Computed values

crystal; symmetry; system; functional; calculated smallest valence-to-conduction band gap at the same k-point [eV]; expt.
Pb4SnTe5(11-20) slab; No. 166; t_film = 4.5 Å; HSE; 1.585; Pb0.8Sn0.2Te (alloy, Fm-3m): band gap 0.21 eV (300 K, p-type, near-surface region, from extrapolation of capacitance curve, electrolyte capacitance-voltage)
zincblende zinc selenide(1 1 0) slab; No. 216; t_film = 8.1 Å; LDA+U; 1.872; ZnSe (F-43m): band gap 2.7 eV (p-type)
indium nitride(1 1 0) slab; No. 216; t_film = 8.8 Å; revPBE+D3(BJ); 0.568; bulk InN (zincblende, F-43m): band gap 0.61 eV (direct)
Al2PAs; R3m; (11-20) surface, 9.9 Å film; GGA-PBEsol; 1.199; -